Relaxed structures from a DFT study of gaseous W(C2Me2)(CO)5; name: (2-butyne)pentacarbonyltungsten

They can include metastable forms and fragments. An ion may have rearranged or come apart. Learned potentials proposed many of the starting structures.

The neutral form of W(C2Me2)(CO)5 (9 C, 6 H, 5 O and 1 W atoms, singlet), relaxed in ωB97X-D3(BJ):
21
pbc="F F F"
W 0.28 -1.063 -0.091
C -0.921 1.764 -1.761
C -0.44 1.125 -0.514
C -0.142 1.1 0.701
C 0.015 1.687 2.052
H -1.816 1.253 -2.147
H -0.152 1.724 -2.547
H -1.173 2.819 -1.572
H -0.287 2.745 2.042
H -0.604 1.153 2.789
H 1.061 1.624 2.391
C -0.169 -1.181 -2.097
O -0.415 -1.256 -3.21
C -1.682 -1.508 0.382
O -2.769 -1.745 0.644
C 2.19 -0.417 -0.547
O 3.242 -0.051 -0.798
C 0.789 -3.012 -0.253
O 1.077 -4.12 -0.343
C 0.81 -1.26 1.89
O 1.106 -1.38 2.987

The cation of W(C2Me2)(CO)5 (9 C, 6 H, 5 O and 1 W atoms, charge +1, doublet), relaxed in ωB97X-D3(BJ):
21
pbc="F F F"
W 0.268 -1.022 -0.089
C -0.901 1.791 -1.681
C -0.403 0.979 -0.542
C -0.099 0.95 0.708
C -0.012 1.704 1.985
H -1.822 1.357 -2.099
H -0.156 1.828 -2.491
H -1.114 2.819 -1.352
H -0.342 2.743 1.836
H -0.645 1.241 2.757
H 1.02 1.713 2.366
C -0.198 -1.103 -2.122
O -0.462 -1.103 -3.222
C -1.721 -1.599 0.388
O -2.78 -1.9 0.642
C 2.267 -0.482 -0.57
O 3.328 -0.193 -0.827
C 0.807 -3.099 -0.268
O 1.09 -4.188 -0.359
C 0.799 -1.193 1.922
O 1.076 -1.243 3.018

The anion of W(C2Me2)(CO)5 (9 C, 6 H, 5 O and 1 W atoms, charge -1, doublet), relaxed in ωB97X-D3(BJ):
21
pbc="F F F"
W 0.37 -1.44 -0.129
C -0.113 2.137 -1.856
C -0.383 1.984 -0.422
C -0.597 1.825 0.76
C -0.846 1.595 2.187
H -0.757 1.463 -2.441
H 0.932 1.876 -2.08
H -0.295 3.172 -2.188
H -1.174 2.519 2.689
H -1.624 0.828 2.321
H 0.067 1.232 2.682
C -0.792 -1.4 -1.8
O -1.454 -1.346 -2.755
C -1.294 -1.755 1
O -2.246 -1.904 1.653
C 1.933 -0.74 -1.229
O 2.812 -0.311 -1.858
C 0.856 -3.32 -0.281
O 1.147 -4.446 -0.373
C 1.434 -1.097 1.572
O 2.026 -0.873 2.548
